Computed values

Compound, Space group, Case, Method, Remark, Result
Nb₂O₃I₄, C2/c, -, r²SCAN+D4, -, density 4.85 g/cm³; energy above competing phases 26 meV/atom
Mn₂SiTe₄, Pccm, -, r²SCANh, -, formation energy -0.45 eV/atom
Hf2Fe2Be15, R-3m, -, r2SCAN, -, formation energy -0.21 eV/atom
La₃O₄F, P1̄, -, r2SCAN, -, volume 17.8 Å³/atom
Mg₂FeOsO₆, R3, transition: Curie, HSE06 fit to orders, -, mean-field Curie temperature by the fit to orders in HSE06 676 K; Curie-Weiss temperature by the fit to orders in HSE06 -692 K; magnon bandwidth by the fit to orders in HSE06 109 meV; spin-wave stiffness by the fit to orders in HSE06 677 meV Å²
LiC10, Cmmm, -, r2SCAN, -, formation energy -0.01 eV/atom
Ti₂CoPd₅, I4/mmm, -, r2SCAN, -, net magnetic moment 0.08 μB/atom
CaFe₄As₁₂, Im3̄, -, r2SCAN, -, volume 16.9 Å³/atom
Ca₂Bi₂(PO₄)₃Cl, P1, -, r2SCAN, -, net magnetic moment 0.00 μB/atom
Ba₇Ru₂Nb₉O₃₃, P2/m, -, "a learned potential, on a structure that the potential relaxed and DFT didn't", -, "volume by a learned potential, on a structure that it relaxed and DFT didn't 13.53 Å³ per atom; formation energy by a learned potential, on a structure that it relaxed and DFT didn't -2.897 eV per atom; energy above rivals by a learned potential, on a structure that it relaxed and DFT didn't 50 meV per atom"
Cr₃Rh₅, Amm2, -, r2SCAN, -, formation energy -0.15 eV/atom
Fe₂In₂Th₄GePO₁₀, P4mm, -, r²SCANh, -, calculated band gap 0.00 eV
CeMnO₃ perovskite, Pnma, -, r²SCAN+U, not an altermagnet, spin polarisation of a current along its best direction 0.00 %; largest altermagnetic splitting 0.00 eV; mean altermagnetic splitting 0.000 eV
Zn₃SiAs₄, Pmna, -, r²SCAN+rVV10, -, volume 21.4 Å³/atom
NH₄CrCl₃, Cc, -, HSE06, -, calculated least direct gap 3.37 eV
Ag₁₁Mg₁₁Fe₃AlO₃F₃₉, P3, -, r2SCAN, -, formation energy -2.73 eV/atom